Simulation summary

(010) V₃Mo₂Ru surface (#65), 19.2 Å film | HSE | calculated band gap 0.0 eV
Sn₂Sb₃O₁₀ (#12) | DFT-LDA | calculated band gap 0.0 eV
CuF₃ (#12), two-dimensional crystal, 1 layer | HISS | calculated band gap 4.6 eV
B₄P₃Sb (#121) | GW (G₀W₀@r²SCAN) | calculated band gap 1.7 eV
(101̄0) NaLaSe₂ surface (#166), 12.5 Å film | r²SCAN | calculated band gap 2.1 eV
Mg5YAg6 (P2/m) | GGA-PBEsol | calculated band gap 0.0 eV
BaCu₈P₄ (#2) | GGA-PBEsol (remark: doubtful: it relaxed to a cell whose proportions differ from the given one's by over 8%) | calculated band gap 0.0 eV
CaZnTeO₅ (#15) | HISS+SOC | calculated band gap 4.9 eV
BaSrMgAs₂ (#36) | vdW-DF-cx | calculated band gap 1.1 eV
RbSmC₂O₆ (#15) | HSE (remark: doubtful) | calculated band gap 3.8 eV
Mo3CP (Cmcm) | HISS | calculated band gap 0.0 eV
YNbSi (P4/nmm), (100) surface, 9.9 Å film | DFT-LDA | calculated band gap 0.0 eV